Simulation summary

amorphous SiO2 with 4.1 OH per nm², reaction [C8H11O2Si]* + Mo(CO)6 → [C8H11O2Si]Mo(CO)5* + CO at a full inhibitor layer of trimethoxy(phenyl)silane (bound by SiPh(OMe)3 + H* → SiC8H11O2* + CH4O; 2.1 per nm²), 1.45 nm² cell by r²SCAN+rVV10 (remark: one patch of a glass that a learned potential made; the slab has a lower form) => Bader net atomic charge of the reacting O at the saddle point -1.41 e, Bader net atomic charge of the reacting Mo at the saddle point 1.44 e, Bader net atomic charge of the reacting C at the saddle point 1.16 e